La2(CN2)3 (C2/m)
functional: DD-RSH-CAM with spin-orbit coupling
calculated DD-RSH-CAM direct–fundamental gap difference E_g,dir − E_g: 0.05 eV

LaHf2F11 (Ibam)
functional: DD-RSH-CAM with spin-orbit coupling
calculated DD-RSH-CAM direct–fundamental gap difference E_g,dir − E_g: 0.08 eV

Mg₂CdZnO₄ (I-42m)
functional: DD-RSH-CAM with spin-orbit coupling
calculated DD-RSH-CAM direct–fundamental gap difference E_g,dir − E_g: 0.00 eV

Ba₂SiSe₂S₂ (P2₁/m)
functional: DD-RSH-CAM with spin-orbit coupling
calculated DD-RSH-CAM direct–fundamental gap difference E_g,dir − E_g: 0.13 eV

Na₄BaTi₂Si₁₀B₂O₃₀ (P-1)
functional: DD-RSH-CAM with spin-orbit coupling
calculated DD-RSH-CAM direct–fundamental gap difference E_g,dir − E_g: 0.00 eV

CdMoTeO6 (P-421m)
functional: DD-RSH-CAM with spin-orbit coupling
calculated DD-RSH-CAM direct–fundamental gap difference E_g,dir − E_g: 0.12 eV

CsNb₃O₈ (P2₁/m)
functional: DD-RSH-CAM with spin-orbit coupling
calculated DD-RSH-CAM direct–fundamental gap difference E_g,dir − E_g: 0.07 eV

KCuZrS₃ (Cmcm)
functional: DD-RSH-CAM with spin-orbit coupling
calculated DD-RSH-CAM direct–fundamental gap difference E_g,dir − E_g: 0.04 eV

ilmenite CdSnO3 (R-3)
functional: DD-RSH-CAM with spin-orbit coupling
calculated DD-RSH-CAM direct–fundamental gap difference E_g,dir − E_g: 0.04 eV

Ba4Nb2WO12 (R3m)
functional: DD-RSH-CAM with spin-orbit coupling
calculated DD-RSH-CAM direct–fundamental gap difference E_g,dir − E_g: 0.00 eV

BaPbSi2O6 (P21)
functional: DD-RSH-CAM with spin-orbit coupling
calculated DD-RSH-CAM direct–fundamental gap difference E_g,dir − E_g: 0.20 eV

GaAlAsP (I212121)
functional: DD-RSH-CAM with spin-orbit coupling
calculated DD-RSH-CAM direct–fundamental gap difference E_g,dir − E_g: 0.05 eV